Calculated properties

At the DFT-r2SCAN level, Si(Zr)-Cl(O) in baddeleyite (zirconia) (O site (3 × Zr, 2.05–2.16 Å), q = +1) shows a Bader effective charge of an individual Zr atom at a distance of 4.0 Å from the defect center of 2.66 e, a Bader effective charge of an individual O atom at a distance of 4.2 Å from the defect center of -1.36 e, a Bader effective charge of an individual O atom at a distance of 5.1 Å from the defect center of -1.35 e, a Bader effective charge of an individual O atom at a distance of 5.3 Å from the defect center of -1.35 e and a Bader effective charge of an individual O atom at a distance of 5.5 Å from the defect center of -1.34 e.